Computed values

- N on O's site in amorphous In-Ga-Zn oxide (In:Ga:Zn = 10:1:1), at an O site originally bonded to Ga at 1.86 Å, In at 2.18 Å, In at 2.24 Å, In at 2.28 Å: r2SCAN (remark: a learned potential made the glass; not checked against measurements, and a related check on crystals missed; a single hole may be bound too weakly; one site in one model) donor ionization energy (0/1+) 0.63 eV, transition level ε(1−/0) measured down from the CBM 0.85 eV, transition level ε(0/1+) measured from the VBM 0.53 eV, acceptor ionization energy (1−/0) 0.30 eV
- Ruddlesden-Popper phase Sr₅Ti₄O₁₃, (001) film at -0.5% biaxial strain, space group Ccce, the ideal Ruddlesden-Popper cell's axes a ≤ b: PBEsol (remark: not checked against measurements) lattice parameter along the a axis 3.866 Å, lattice parameter b 3.866 Å, c 35.953 Å, cell volume divided by the number of formula units 268.73 Å^3, average cation–anion–cation bond angle between linked octahedra 174.6 deg
- reaction MoOCl₃* + Si* → MoOCl₂* + SiCl* on the Mo(110) surface: harmonic transition-state theory on r2SCAN+rVV10//rev-vdW-DF2 (remark: the same calculation in rev-vdW-DF2 missed its lab check on barriers) 200 °C forward rate constant per site at unit coverages, log10(k/s⁻¹) -1.6, 300 °C forward rate constant per site at unit coverages, log10(k/s⁻¹) 1.0, 400 °C forward rate constant per site at unit coverages, log10(k/s⁻¹) 2.7, 300 °C reverse rate constant per site at unit coverages, log10(k/s⁻¹) 5.6
- Ru(acac)3/W(110) (bare surface), coverage 0.67 per nm², intact: r2SCAN+rVV10 (remark: partly dissociated, with a bond stretched by over 18%; at best metastable, as a reacted form is lower in r2SCAN+rVV10) surface preparation energy (distortion to the adsorption geometry) 0.78 eV, adsorbate preparation energy 9.32 eV, interaction energy (E_int) of the distorted fragments, adsorbate and surface -16.70 eV, nonlocal dispersion contribution to the adsorption energy -1.94 eV
- a-InGaZnO₄, O atom (bonded to 2 In and 1 Ga; 2.75 Å from the defect) at interstitial H (charge +1; as a hydroxyl; nearest metals In at 2.6 Å, In at 2.6 Å, In at 2.8 Å, Ga at 3.3 Å and In at 3.3 Å): HSE06 on r2SCAN geometries (remark: such values missed their lab check; a learned potential made the glass; the sign means little, as η is near 1) oxygen-17 quadrupolar coupling C_Q 3.98 MHz
- beta-trisilicon tetranitride (P6₃/m), v_{N}-O_{N}, charge -1, Cs symmetry: r2SCAN mean O–Si distance (defect O to 2 Si neighbours) 1.648 Å, total spin moment m_spin 1 μB
- F-43m GaAs containing 3.4×10²⁰ cm⁻³ of Ge_As defects (1.56% of As sites), periodic array of neutral dopants, at the undoped r2SCAN lattice, no spin-orbit coupling: LAK on r2SCAN geometries (remark: not checked against measurements) number of free holes contributed by each dopant atom 1
- a regular As-As bond near the interface of Al2O3 on As-terminated In0.5Ga0.5As(001), 1.2 Å into the In0.5Ga0.5As from interface 2, the lower As-terminated (001) face of In0.5Ga0.5As against Al2O3, total charge 0, reaction: As-As + H2 → As-H + H-As: r2SCAN+rVV10 (remark: one path at one site in one model; a higher saddle may be missing; more than one step, with one saddle converged; not checked against measurements) forward barrier height 0.88 eV, reverse barrier 0.94 eV